Simulation summary

Compound  Symmetry  Case  Functional  Result
MnGeCl4  C2/m  sheet, 1 layer  HSE  E_vac − E_CBM 3.31 eV
In8Bi4SeS3  C222  -  HSE  calculated E_gap 0.00 eV